Simulation summary

Within DFT (PBEsol), Ta2NbAsP2 [Amm2] (-2% uniaxial strain along [001]) is found to have a density of states within about 0.2 eV of the Fermi energy of 0.158 states/eV per atom, a strain energy of 4.407 meV/atom and a uniaxial stress (+ tensile, − compressive) of -4.362 GPa.